Computed values

MgSnSiO5 [Cc] by DFT (r2SCAN) => static permittivity 8.1
Mg2Nb2O7 [C2/m, no. 12] by DFT-PBEsol => static permittivity 18.8
LaNaOSe [P4/nmm, no. 129] by r2SCAN+D3(BJ)-ATM => static permittivity 16.9
Rb2CaThO4 [P2/m] by DFT (r2SCAN) => static permittivity 13.2
Mg2CdHgZnS5 [Cm, no. 8] by DFT-PBEsol => static permittivity 9.7
OsAs4 [C2221, no. 20] by DFT-PBEsol (remark: doubtful) => static permittivity 33.7
KNa4CuO2Se [P4/mmm, no. 123], uniaxially strained by +3% along [001], zero transverse strain by DFT (r2SCAN) => static permittivity 8.1
Al5AsSb4 [Imm2, no. 44] by DFT-PBEsol (remark: doubtful) => static permittivity 13.2